First-principles data

## Si at the Σ13 (320)[001] symmetric tilt grain boundary in fcc Cu, substituting on the most open Cu site, one solute atom per 0.69 nm²
r2SCAN results
remark: this method missed its lab check
energy of the segregated solute minus that of the solute on a substitutional site in bulk Cu: 0.15 eV